First-principles data

[r2SCAN meta-GGA] Y3Sc4Pt4 (Immm) (remark: metallic, and in good metals electrons carry most of the heat): bulk over shear modulus = 4.75, longitudinal sound speed = 3.89 km/s, transverse sound speed = 1.58 km/s, mean sound speed = 1.79 km/s, Debye temperature = 190 K, minimum lattice thermal conductivity = 0.50 W/(m K)